Calculated properties

AlSe, two-dimensional (2D) nanosheet
functional: HSE06@PBE
calculated minimum direct energy gap: 3.409 eV

Mg₂Zn₂SiGeO₈ (Cm)
functional: HSE06@PBE
calculated minimum direct energy gap: 3.961 eV